First-principles data

compound, symmetry, case, theory, result, observed
monoclinic InB7P5As3, "Cm, #8", -, GFN1-xTB (tight binding), lowest optical phonon at the zone centre (negative if imaginary) -116.2 cm⁻¹, -
Hf2Zr3S10, -, "freestanding sheet, +1.2% biaxial strain in its plane", PET-MAD-S 1.6 (machine-learned potential), lowest optical phonon at the zone centre (negative if imaginary) 28.84 cm⁻¹, -
6R-lead iodide, -, -, rVV10, lowest optical phonon at the zone centre (negative if imaginary) 60.41 cm⁻¹, -
trigonal InGaN2, "P3m1, #156", -1.5% biaxial strain in the (0001) plane, PET-OMAD-S (machine-learned potential), lowest optical phonon at the zone centre (negative if imaginary) 97.87 cm⁻¹, -
indium nitride, -, at 3 GPa, GFN1-xTB (tight binding), lowest optical phonon at the zone centre (negative if imaginary) 66.19 cm⁻¹, -
tetragonal Cu2Ga3Al3, "P-4m2, #115", -, PET-MAD-S 1.6 (machine-learned potential), lowest optical phonon at the zone centre (negative if imaginary) 17.68 cm⁻¹, -
orthorhombic RuCoPtNi, "Pmmm, #47", -, SevenNet-l3i5 (machine-learned potential), lowest optical phonon at the zone centre (negative if imaginary) 48.11 cm⁻¹, -
cubic lead titanate, -, -, MACE-MPA-0 (machine-learned potential), lowest optical phonon at the zone centre (negative if imaginary) -176.2 cm⁻¹, -
orthorhombic TiGe3O8, "Cmmm, #65", on the lattice of TiSi3O8, GGA-PBEsol, lowest optical phonon at the zone centre (negative if imaginary) -98.42 cm⁻¹; mean electronic relative permittivity 4.725, -
Hf2VNbO8, Pmm2, -, PET-OMat-S (machine-learned potential), lowest optical phonon at the zone centre (negative if imaginary) -125.6 cm⁻¹, -
CuAu-I ordered InGaAs2, "P-4m2, #115", +1.6% biaxial strain in the (001) plane, CHGNet 0.3.0 (machine-learned potential), lowest optical phonon at the zone centre (negative if imaginary) 48.96 cm⁻¹, -
ScYGa2N4, R3m, -, MACE-MPA-0 (machine-learned potential), lowest optical phonon at the zone centre (negative if imaginary) -137.6 cm⁻¹, -
hexagonal gallium phosphide, -, +2.4% uniaxial strain along [11-20], r²SCAN, lowest optical phonon at the zone centre (negative if imaginary) 81.01 cm⁻¹; mean electronic relative permittivity 9.267, unstrained GaP (F-43m): electronic permittivity = 9.091
tetragonal Ba2ZrPbO6, "P4/mmm, #123", "+2.4% biaxial strain in the (001) plane, other dimensions held", GGA-PBEsol, lowest optical phonon at the zone centre (negative if imaginary) 15.27 cm⁻¹, -
tetragonal TiVO4, "I-4m2, #119", -, MACE-MPA-0 (machine-learned potential), lowest optical phonon at the zone centre (negative if imaginary) 26.29 cm⁻¹, -
tetragonal CoAgAl2, "P4/mmm, #123", "-3.6% biaxial strain in the (001) plane, other dimensions held", GGA-PBEsol, lowest optical phonon at the zone centre (negative if imaginary) 107.3 cm⁻¹, -